Simulation summary

## the aqueous cleavage of the Si-N bond of Si(NHSiH3)F2-NHSiH3 (a cluster model of silicon nitride) by water (helped by H3PO4), 3 further explicit waters, etchant at 1 mol/L, associative path
r2SCAN-D4/SMD//B3LYP-D4 results
remark: this method missed its lab check; the change with temperature is unreliable; ωB97M-V's Si-N barriers are far below those from measured etch rates
log10 of the reaction rate per bond in 1/s from the Eyring equation at 80 °C with 1 M etchant: 4.0
log10 of the reaction rate per bond in 1/s from the Eyring equation at 160 °C with 1 M etchant: 5.7

## hydroxylated ZnO (wurtzite) (0001), 5.6 bridging OH/nm^2, reaction O-H* + SnMe4 → O-SnMe3* + CH4 (first ligand exchange), A = 1.08 nm² per surface cell
r2SCAN+rVV10 results
remark: this method missed its lab check on barriers; the polar slab has an unscreened field
E_a from the adsorbed state: 0.61 eV
energy of the transition state above the separated reactants: -0.04 eV
ΔE‡_rev (adsorbed products): 1.23 eV
effective energy barrier including the desorption step (largest climb from any state to any later state): 0.61 eV